First-principles data

2H-MoS2 (P63/mmc), N on S's site next to a vacancy of S, 2H polytype, at the measured lattice, charge 0, Cs but nearly C3v symmetry; DFT (r2SCAN); average N–Mo bond length over 3 bonds to the defect N 1.934 angstrom; total magnetic moment (spin contribution) 1 Bohr magnetons
CH₃OH* → CH₃O* + H* on Ru(10-15) precovered with 5.9 C₂H₅/nm², 1.35 nm² cell; rev-vdW-DF2 (remark: this method missed its lab check on clean surfaces' barriers; the layer rearranges into a higher form than its reference, and a lower one may exist; the layer rearranges into a lower form than its reference; the layer has a lower arrangement that the search missed; the search may have missed a lower arrangement of the layer); Ea,rev (from separately adsorbed products) 1.00 eV
bare Al(111), surface Al atom (bonded to 9 Al, and to Ti of the adsorbate; 0.1 Å above the adsorbate-free surface's top heavy atom; one of 2 alike) beside intact adsorbed Ti(NMe2)4, coverage 0.91 per nm²; r2SCAN on r2SCAN+rVV10 geometries (remark: partly dissociated, with a bond stretched by over 18%); Bader charge on Al in the ground state -0.19 e; Q_Bader of Al (final state, incl. core-hole charge) -1.56 e
gas-phase dissociation TiCl3(Me-amd)⁺ → TiCl2(Me-amd) + Cl⁺, Me-amd: N,N'-dimethylacetamidinato; ωB97M-V//ωB97X-D3(BJ) (remark: not checked against measurements); D(0 K) 7.96 eV
MoH2(EtCp)2 adsorbed on Mo(110) precovered with 9.1 NH per nm², 1.75 nm² cell; RPBE//rev-vdW-DF2 (remark: the same calculation in rev-vdW-DF2 missed its lab check on clean surfaces; the layer rearranges into a higher form than its reference, and a lower one may exist; an adsorbate's ring lies on the surface, and has nearly left its metal; the layer has a lower arrangement that the search missed); Ead (negative = bound) 0.94 eV
hexagonal La₂O₃, substitutional Fe impurity at the La site, charge +3, spin 2, about C1 symmetry, nucleus: La with 7 O at 2.32 to 2.79 Å, 3.44 Å from the atom with the most spin; PBEsol on HSE06 geometries (remark: this charge is never the stable one; a lower, rearranged state exists; not a gapped ground state in this method); Voronoi spin population of the atom 0.009 electrons
In2O3 (Ia-3) with Pb on 6.25% of the In sites (1.9×10²¹ cm⁻³), periodic array of neutral dopants, site beside 6 O, at the undoped r2SCAN lattice, site symmetry 2, no spin-orbit coupling; TASK on r2SCAN geometries (remark: not checked against measurements; another form is close in energy, and other methods may prefer it; its carriers are neither clearly free nor bound); total spin moment per impurity 0.78 Bohr magnetons; spin magnetic moment at the Pb site 0.27 Bohr magnetons; magnetic moment on the atoms neighboring Pb 0.46 Bohr magnetons
interstitial hydrogen near the interface between amorphous SiO₂ and monolayer MoS₂, 7.7 Å into the amorphous SiO2 from interface 2, bonded to 1 O at charge +1, bonded to 1 Si at charge -1; HISS (remark: one site in one model; one charge is only metastable; the same calculation in HSE06 missed its lab check); trap energy above the valence band of 1L MoS₂, +1/0 transition 2.83 eV; trap energy above the valence band of 1L MoS₂, +1/-1 transition 2.20 eV
cubic AlCo (No. 221), freestanding 1.47-nm-diameter nanowire oriented along the [111] direction, 74 atoms per repeat, as Al37Co37, 300 K, current along the wire, by projection on atomic spheres; DFT (PBEsol) (remark: functionals differ widely on its moments; the k-mesh may miscount a channel); G_undercoordinated/G_total (ballistic) 65.0 %
polar Pca2₁ orthorhombic ZrO₂, clamped to the polar phase's (101) plane at -1% biaxial strain, in its own lowest orientation; r2SCAN+rVV10; Q_Bader(Zr), mean 2.69 e; Q_Bader(O), mean -1.34 e
polar o-HfO₂ with 6.25% of the cations replaced by La and 1.56% of the O sites left vacant as compensation, (111) film at +3% biaxial strain, one quasi-random Hf30La2O63 cell, lowest unconstrained path found for polarization reversal in 32 formula units; HSE06 on r2SCAN+rVV10 geometries; calculated bandgap energy (at the transition state) 4.7 eV
sphalerite ZnTe, H interstitial defect adjacent to a Te vacancy, in its lowest form at each charge; hybrid DFT (HSE06) (remark: not checked against measurements); shift of the defect formation energy on -1.5% hydrostatic volume change, q = +1, Fermi level pinned at the valence band maximum -1 meV; shift of the defect formation energy on +1.5% hydrostatic volume change, q = +1, Fermi level pinned at the valence band maximum -8 meV; formation energy relative to the unstrained crystal at -2% biaxial strain in the (001) plane, most stable orientation, defect charge +1, Fermi energy at the valence band edge -64 meV; formation energy relative to the unstrained crystal at +2% biaxial strain in the (001) plane, most stable orientation, defect charge +1, Fermi energy at the valence band edge 26 meV; change in defect formation energy at -1% strain under uniaxial stress along [110] for charge state +1, most favorable orientation, Fermi level at the VBM -21 meV; change in defect formation energy at +1% strain under uniaxial stress along [110] for charge state +1, most favorable orientation, Fermi level at the VBM 1 meV
F/SiO₂(0001) (α-quartz, F coverage 9.7 nm⁻²), etch step (*O)SiF3 + CF4(g) → *OCF3 + SiF4(g) (CF4 breaking the last Si-O back bond; once the site has reacted with 1 HF), 1.44 nm² cell; r2SCAN+rVV10 (remark: not checked against measurements); E_ads = E(surface + reactant) − E(surface) − E(reactant) -0.22 eV; energy of the separated products relative to the separated reactants 0.11 eV; ΔE (separated reactants → adsorbed products) -0.13 eV; desorption energy of the gas-phase product 0.25 eV
yttrium- and tantalum-codoped HfO₂, space group Pbcn (No. 60), cation-site fractions 6.25% Y and 6.25% Ta, clamped to the polar phase's (001) plane at -2% biaxial strain, in its own lowest orientation, one quasi-random Hf28Y2Ta2O64 cell; DFT (PBEsol) (remark: not checked against measurements); shortest edge length of the pseudo-cubic unit cell 4.929 angstrom; intermediate pseudo-cubic cell parameter 5.130 angstrom; longest pseudocubic axis 5.738 angstrom
AlH(CH3) adsorbed on Al-terminated RuAl(100) precovered with 1.9 chd per nm², 1.61 nm² cell, chd: 1,3-cyclohexadiene; RPBE//rev-vdW-DF2 (remark: the same calculation in rev-vdW-DF2 missed its lab check on clean surfaces; the clean surface's cell may differ in width); coverage-induced change in adsorption energy from the clean surface (positive if weaker) 0.00 eV
reaction Al(CH₃)₃* → Al(CH₃)₂* + CH₃* on Al/Ir-terminated IrAl(110) precovered with 2.9 CH₂CHCH₂ per nm², 1.02 nm² cell; rev-vdW-DF2 (remark: this method missed its lab check on clean surfaces' barriers; no saddle, as the path falls straight to the products); energy of the highest point on the proposed reaction path with respect to the isolated adsorbed products 0.68 eV; apparent activation energy along the proposed path, relative to the reactant in the gas phase -1.40 eV
Ga-Zn-O in the amorphous phase (Ga:Zn at. ratio 2:1), Zn atom (neighbours O at 2.04, 2.06, 2.09, 2.16 and 2.19 Å; nearest metal Ga at 2.93 Å; 5.68 Å from the defect) at an O vacancy holding one H (charge 0; as H on metal; the missing O was bonded to 2 Ga and 1 Zn; nearest metals Ga at 1.8 Å, Ga at 2.0 Å, Zn at 2.4 Å, Ga at 3.6 Å and Ga at 3.6 Å); DFT (r2SCAN) (remark: a learned potential made the glass; it may ionize in a larger cell; this form is never the stable one in HSE06); integrated s spin density within the atom's PAW sphere 0.009 electrons; p-orbital spin population in the atom's PAW sphere 0.004 electrons; d component of the site-projected spin magnetisation (PAW sphere) 0.002 electrons
hydroxyl-covered α-Al₂O₃(1-102) bearing 4.1 bridging and 4.1 terminal OH per nm², surface Al atom (bonded to 5 O, and to C of the adsorbate; 1.6 Å below the adsorbate-free surface's top heavy atom) beside reacted AlMe3 (split into C2H6Al (on Al and O) and CH3 (on Al)), coverage 0.82 per nm²; PBEsol ΔSCF on r2SCAN+rVV10 geometries (remark: its lab check passed, but had no case like this; other products may be lower); Al 2p3/2 CLS relative to the substrate component 0.30 eV
polar orthorhombic (Pca21) Hf0.5Zr0.5O2 with Er on 6.25% of the cation sites and compensating vacancies on 1.56% of the O sites, (001) film at +2% biaxial strain, one quasi-random Hf15Zr15Er2O63 cell, uniform polarization reversal with the polar and spacer layers swapping roles; DFT (r2SCAN) (remark: the same calculation in r2SCAN+rVV10 missed its lab check; probably an upper bound; real films switch at far lower fields); homogeneous-switching coercive field from the path's steepest slope, forward 24.4 MV/cm; intrinsic coercive field from the maximum slope of the switching path, backward 19.6 MV/cm
oxygen diffusion along the coincidence-site-lattice interface between iridium (111) and titanium-terminated TiN(111), matched at 16:13 surface cells, rotated by 13.9°, TiN strained by 0.8% and 0.8%; RPBE (remark: the same calculation in r2SCAN missed its lab check; an idealized interface; metastable, as the host can rebuild around the defect); energy of substitutional O relative to the lowest-energy O configuration there 0.37 eV
adsorbate-free β-Si₃N₄(0001), C atom (in CHO; bonded to H and O, and to N of the surface) of reacted HCOOH (split into OH (on Si) and CHO (on N and Si)), coverage 0.67 per nm²; r2SCAN on r2SCAN+rVV10 geometries (remark: the surface is metastable, as it has a lower form; other products may be lower); Bader charge on C in the ground state 1.39 e
gaseous BCl2(hfac), name: dichloro(hexafluoroacetylacetonato)borane; ωB97M-V//ωB97X-D3(BJ); C(2p) character of the attached electron's orbital at the anion's equilibrium geometry 66 %; O(2p) character of the attached electron's orbital at the anion's equilibrium geometry 24 %; F(2p) character of the attached electron's orbital at the anion's equilibrium geometry 5 %; RMS radius of the excess-electron orbital in the relaxed anion 1.9 angstrom
Al/Rh-terminated RhAl(110) with N in a subsurface interstitial position, the most weakly bound atom of an adsorbed layer of 5.3 N atoms/nm² (4 per cell), with the others left on the surface, most stable site up to 2.15 Å deep; rev-vdW-DF2 (remark: this method missed its lab check on pure metals; reference state: metastable, as a structure with two adatoms bonded lies lower); relative energy vs. surface N 0.97 eV
clean (111) surface of copper, C atom (bonded to 3 H and C; one of 12 alike) of intact adsorbed Hf(OtBu)4, coverage 0.67 per nm²; RPBE ΔSCF on r2SCAN+rVV10 geometries (remark: not checked against measurements; a charge-transfer final state, so the main line may lie higher); core-level C 1s binding-energy shift (relative to C bonded to 3 H and C in gaseous Hf(OtBu)4, after adding the adsorbate-free surface's work function) -0.59 eV
In-Ga-Zn oxide (amorphous, 3:1:1 metal atomic ratio), Ga atom (bonded to 5 O at 1.82 to 2.29 Å), defect-free, quenched sample 8; HSE06 on r2SCAN geometries (remark: such values missed their lab check; a learned potential made the glass; the sign means little, as η is near 1); ⁷¹Ga quadrupole coupling C_Q (eQV_zz/h) -19.0 MHz
In-Zn-O in the amorphous phase (In:Zn at. ratio 1:5), Zn atom (bonded to 4 O; to 5 O without the defect; 2.38 Å from the defect) at an O vacancy holding one H (charge +1; as H on metal; the missing O was bonded to 1 In and 3 Zn; nearest metals Zn at 2.1 Å, Zn at 2.2 Å, Zn at 2.4 Å, In at 2.4 Å and Zn at 3.1 Å); LAK on r2SCAN geometries (remark: such values missed their lab check; a learned potential made the glass); electric quadrupole interaction constant C_Q(⁶⁷Zn) 35.1 MHz
tetragonal TiSrO₃, substitutional Rh impurity at the Ti site, charge 0, spin 1/2, about C1 symmetry, nucleus: O with 2 Ti at 1.88 to 2.03 Å and 2 Sr at 2.65 to 2.69 Å, 4.25 Å from the atom with the most spin; hybrid DFT (HSE06) (remark: some of the distortion may be the host's own); smallest-magnitude principal value of the ¹⁷O hyperfine tensor 0.30 MHz; ¹⁷O principal hyperfine coupling constant (middle by magnitude) 0.34 MHz; oxygen-17 hyperfine interaction tensor eigenvalue farthest from zero -4.14 MHz; A_iso^core(¹⁷O) 1.17 MHz
solid Co(tBu-amd)2, molecular crystal, space group Aea2, 2 formula units per primitive cell; r2SCAN-D4//rev-vdW-DF2 (remark: the same calculation in rev-vdW-DF2 missed its lab check on differences between like compounds; melting and decomposition are ignored; this method overstates metal-organics' vapor pressures, on average over tenfold; a very soft mode may overstate the entropy and pressure); log10 vapour pressure (Pa) at 25 °C 0.8; log10 vapour pressure (Pa) at 50 °C 2.3; log10 vapour pressure (Pa) at 100 °C 4.6; log10 vapour pressure (Pa) at 150 °C 6.4
P-doped amorphous SiO2 (PSG) with eight Si atoms for every P atom (simulation cell Si₃₂P₄O₇₄), reaction Si-O + H2S → Si-SH + H-O of one molecule with one Si-O bond, at one 1.63 Å bond picked for a low transition state, with the attacked Si bonded to 4 O, and the leaving O to 2 Si at an angle of 127° to the bond; r2SCAN+rVV10 (remark: not checked against measurements; the glass is a bond-switching model); energy of the unreacted molecule adjacent to the bond vs. the isolated molecule and guest-free glass -0.33 eV
excess W atom in non-crystalline Ta₃N₅, charge +6, Fermi level at mid-gap, mean over cells' lowest sites; HSE06 on r2SCAN geometries (remark: not checked against measurements; a learned potential made the glass; the glass settled further in some cells); incorporation energy relative to an isolated W atom -12.67 eV
cleavage of the Si-N bond in Si(NH₂)₃-N(SiH₃)₂ (Si3N4 cluster model) by aqueous HF in the presence of H₃PO₄, 3 further explicit waters, etchant at 1 mol/L, its parts already together, associative path; PBE0-D3(BJ)/SMD//B3LYP-D4 (remark: this method missed its lab check; the change with temperature is unreliable; probably overstates the barrier, as another protonated group would leave first; rough, as its top isn't a saddle; ωB97M-V's Si-N barriers are far below those from measured etch rates); base-10 logarithm of the per-bond Eyring rate in s⁻¹ at 80 °C and a pre-associated etchant concentration of 1 mol L⁻¹ -3.8; base-10 logarithm of the per-bond Eyring rate in s⁻¹ at 160 °C and a pre-associated etchant concentration of 1 mol L⁻¹ -0.7
P_In point defect close to the Al₂O₃/InP(001) interface, In-terminated on the InP side, 0.9 Å into the InP from interface 1, the upper cation-terminated (001) face of InP against Al2O3, at a site bonded to 2 O + 2 P, Fermi level at the VBM of InP, against black P and tetragonal In; DFT (r2SCAN) (remark: one site in one model; includes a wider rearrangement of the stack; not converged with the cell's size; not checked against measurements); formation energy for a defect charge of -1 2.24 eV